formula  space group  method  result
orthorhombic As3 Fe4 O21  Cmm2, #35  r²SCAN+U  conduction-band effective mass along c 31 m_e
orthorhombic Cu1 In1 Zr1  Cmcm, #63  DFT (r2SCAN)  calculated E_g 0.0 eV
monoclinic Cs1 O9 S2 V1  P2₁/c, #14  r²SCAN shifted to the HSE06 gap  principal index of refraction at λ = 589 nm with vibration direction 28° from c 1.76; refractive index for 589 nm light polarised at an angle of 54° to the a-axis 1.84; refractive index for 589 nm light polarised parallel to the b-axis 1.84
tetragonal Ir2 Mg1 Ru1  P4/mmm, #123  DFT (r2SCAN)  elastic constant C11 498 GPa; elastic constant C12 60.2 GPa; elastic constant C13 153 GPa; elastic constant C33 312 GPa; elastic constant C44 130 GPa; elastic constant C66 129 GPa
monoclinic Co1 O8 S2  C2/m, #12  r²SCAN+U+rVV10 shifted to the HSE06 gap  n_∞ 2.19; ε_inf 4.79; real part of the complex refractive index at 589 nm 2.74; zero-frequency electronic birefringence Δn(0) 0.850; double refraction for 589 nm light 1.885; lowest photon energy with direct absorption coefficient α_dir ≥ 1 μm⁻¹ 2.44 eV
orthorhombic pentacopper silicide  Cmmm, #65  DFT (r2SCAN)  number of 3d electrons per copper atom in filled states 9.7; normalized first moment of the occupied Cu 3d projected density of states about E_F -3.42 eV; number of 3p electrons per silicon atom in filled states 3.4; normalized first moment of the occupied Si 3p projected density of states about E_F -4.59 eV
Cu2NiAlS4  C2  DFT (r2SCAN)  cell volume per atom 18 Å3/atom
rhombohedral Mg5 Ni3 O8  R3̄m, #166  r²SCAN+U  Pugh ratio (K/G) 1.46; longitudinal speed of sound 8.55 km s⁻¹; shear wave velocity 5.11 km s⁻¹; Debye velocity 5.66 km s⁻¹; Debye temperature θ_D 803 K; minimum lattice thermal conductivity 2.4 W/(m K)
YInGeS4  P21  r²SCAN + spin-orbit coupling  r2SCAN+SOC band gap 1.66 eV
orthorhombic Cd1 Cl5 K2 Li1  Cmc2₁, #36  r²SCAN+rVV10  principal EFG component V_zz at the Li site 0.123 ×10²¹ V/m²; EFG asymmetry parameter η at the Li site 0.61; magnitude of the Li quadrupole coupling constant 0.119 MHz; maximum lithium nuclear quadrupole resonance (NQR) frequency 0.063 MHz; principal EFG component V_zz at the Cd site -6.29 ×10²¹ V/m²; EFG asymmetry parameter η at the Cd site 0.66
orthorhombic In1 Ti2 Zn2  Cmmm, #65  DFT (r2SCAN)  DOS(E_F) 0.41 per eV per atom
Ca2YNi4Ga2  C2/m  DFT (r2SCAN)  elastic constant C44 45.5 GPa; elastic constant C55 15.9 GPa; elastic constant C66 27.7 GPa; elastic constant C15 -5.4 GPa; elastic constant C25 1.3 GPa; elastic constant C35 5.4 GPa
monoclinic As1 K1 Se3 Zn1  P2₁/m, #11  r²SCAN+rVV10  ΔH_f -0.7 eV atom⁻¹
2H-tantalum diselenide  -  r²SCAN+rVV10  elastic constant C11 170 GPa; elastic constant C12 52.0 GPa; elastic constant C13 7.4 GPa; elastic constant C33 48.5 GPa; elastic constant C44 9.9 GPa
trigonal Ba1 Co2 P2  P3₂21, #154  DFT (r2SCAN)  avg. Bader vol. (Ba) 22.9 Å3; avg. Bader vol. (Co) 13.3 Å3; avg. Bader vol. (P) 18.8 Å3
monoclinic C2 Cs2 Cu1 O6  C2/m, #12  DFT (r2SCAN)  density of states effective mass for electrons 12 m_e; effective conduction band density of states (300 K) 9.8e+20 cm^-3; gap to the next-higher conduction band in the same spin channel 2.80 eV; valence-band hole effective mass 3.5 m_e; valence-band density-of-states effective mass 12 m_e; effective density of states in the valence band at 300 K 9.8e+20 cm^-3
orthorhombic ruthenium tetraboride  Pmmn, #59  DFT (r2SCAN)  number of 4d electrons per ruthenium atom in filled states 7.0; normalized first moment of the occupied Ru 4d projected density of states about E_F -4.25 eV; number of 2p electrons per boron atom in filled states 2.3; normalized first moment of the occupied B 2p projected density of states about E_F -6.06 eV
monoclinic Cr1 O4 Rb1 Sr1  P2₁/m, #11  r²SCAN+U  effective density of states in the valence band at 300 K 6.1e+20 cm^-3; separation of the two highest valence bands in the VBM spin channel 0.05 eV; separation of the valence-band edges of the two spin channels 2.40 eV
orthorhombic Cr1 Ir1 Rh2  Ama2, #40  DFT (r2SCAN)  ΔH_f -0.2 eV atom⁻¹
tetragonal Pt9 Sc2 Zr1  P4/mmm, #123  DFT (r2SCAN)  bare Drude plasma energy 4.12 eV; lowest of the three principal unscreened plasma energies 4.05 eV; lowest bulk plasmon energy 12.39 eV; solar absorptance α_s (opaque) 44 %; luminous transmittance T_lum for a 10 nm thin film 11 %; hyperbolic window width 0.00 eV
tetragonal Fe1 Pd2 Sc3  P4/mmm, #123  DFT (r2SCAN)  DOS(E_F) 0.75 per eV per atom
hexagonal Fe1 K6 S4  P6₃mc, #186  r²SCAN+rVV10  E_hull 26 meV per atom; cohesive energy (E_coh) 3.26 eV atom⁻¹; density 2.23 g/cc
triclinic C₁₆H₁₅ClN₄O₂  P1̄, #2  r²SCAN+rVV10  E_hull 222 meV per atom; cohesive energy (E_coh) 5.01 eV atom⁻¹; density 1.54 g/cc
C4H14Cl2NO8Sm  P21  r²SCAN+rVV10  modulus of rigidity (G) 10.2 GPa; Young modulus 26.9 GPa; ν 0.32; density 2.33 g/cc; K 21.6 GPa; universal anisotropy 1.2